Crystal  Space group  Case  Functional  Remark  Result
O5 Pd1 Te2  C2/c  neutral oxygen vacancy (site 1 of 3), supercell size: 32 atoms, reference: pure elements  DFT (r2SCAN)  -  defect formation energy 2.1 eV
As1 Co1 Ni1  F-43m  -  vdW-DF3-opt1  -  density of states within about 0.2 eV of the Fermi level 0.790 states/eV per atom; mean Fermi velocity 3.112 10⁵ m/s
WCrB  Pnma  -  DFT (r2SCAN)  -  lattice constant a 5.892 Å; lattice constant b 3.055 Å; lattice constant c 7.114 Å
C1 Hf1 Ti2  Cmmm  neutral hafnium vacancy, supercell size: 36 atoms, reference: pure elements  SevenNet-0 (machine-learned potential)  -  defect formation energy 3.2 eV
Ge1 O6 Pb1 Te1  P312  vanadium dopant on a tellurium site, 1 in every 6 substituted  DFT (PBEsol)  -  substitution energy -2.8 eV
Ag4 Al1 Ga3 S8  C2  -  DFT (r2SCAN)  -  mean electron mass 0.20 electron masses
Al1 Cu1 Sc1 Zn1  F-43m  -  DFT (PBEsol)  -  density of states within about 0.4 eV of the Fermi level 0.295 states/eV per atom
(001)-oriented Mo11 V1 surface  Immm  6.6 Å slab  DFT (PBEsol)  -  work function 4.9 eV
Fe3 Sb2 Ti2  R3m  -  DFT (PBEsol)  -  energy of formation -0.5 eV per atom
AgBO2  C2/m  neutral O vacancy (site 1 of 2), 32-atom cell, from the pure elements  DFT (PBEsol)  -  defect formation energy 4.8 eV
Ag5 Al1  Pmmn  neutral silver vacancy (site 1 of 3), 24-atom simulation cell  DFT (PBEsol)  -  density of states within about 0.4 eV of the Fermi level 0.309 states/eV per atom
Ga4 S2 Se1 Te1  -  antimony dopant on a selenium site in a sheet, 1 in every 4 substituted  hybrid DFT (HSE06)  doubtful  electron affinity 5.1 eV
P2 Pt1 Si3  P1  antimony dopant on a silicon site (site 3 of 6), 1 in every 24 substituted  DFT (r2SCAN)  -  substitution energy 1.9 eV
Sc4In3N7  R3  Lu substituting for Sc (site 1 of 2), 12.5% Lu  hybrid DFT (HSE06)  -  lattice constant a 8.562 Å; lattice constant c 7.929 Å; mean distance from the doped site to its 6 nearest neighbours 2.313 Å; change in volume per atom 1.366 %
Ag1 Pd4 Sn1  C2/m  -  hybrid DFT (HSE06)  -  density of states within about 0.2 eV of the Fermi level 0.294 states/eV per atom
Ge15 Si1  P1  neutral germanium vacancy (site 11 of 15), 32-atom simulation cell  GFN1-xTB (tight binding)  -  computed gap between filled and empty levels 0.000 eV
Sn2Ge9Si  P3m1  In substituting for Ge (site 7 of 9), 1 in 36  OFR2  doubtful: it includes the strain energy of another functional's geometry  substitution energy 0.4 eV
Au8 Cu2 Mn1  C2/m  -  DFT (LDA)  -  density of states within about 0.4 eV of the Fermi level 0.316 states/eV per atom; spin polarisation near the Fermi level -9.58 %; largest spin moment on one atom 3.894 μB
Ga3 In1 N8 Sc4  P3m1  neutral nitrogen vacancy (site 7 of 8), 48-atom simulation cell  DFT (r2SCAN)  -  mean outward shift of the defect site's first shell of neighbours -0.022 Å; largest shift of a host atom 0.124 Å
(010)-oriented Ga2 N5 Sc3 surface  Immm  8.9 Å slab  HISS  -  computed smallest direct gap 2.607 eV
La5 Sb6 Y1  C2/m  -  DFT (r2SCAN)  -  lattice constant a 7.968 Å; lattice constant b 13.80 Å; lattice constant c 7.970 Å
Cu8 In3 Sn1  P3m1  -  hybrid DFT (HSE06)  -  density of states within about 0.4 eV of the Fermi level 0.215 states/eV per atom
Ag6Cu3Al2In  C2/m  -  vdW-DF3-opt2  doubtful: it includes the strain energy of another functional's geometry  energy of formation 0.0 eV per atom
Co5 Cu3  Fmm2  neutral cobalt vacancy (next to 7 Co and 5 Cu), Co-rich case, periodic cell with 32 atoms  DFT (PBEsol)  -  defect formation energy 1.6 eV